| Crystal | Space group | Theory | Result |
|---|---|---|---|
| TiPdCuAu | I-4m2 | DFT-r2SCAN | magnitude of the Ti spin magnetic moment with spin-orbit coupling 0.45 μB; total spin magnetic moment with spin-orbit coupling 0.63 μB per formula unit |
| PtSc2Sb | #38 | DFT-r2SCAN | D(E_F) 0.38 per eV per atom |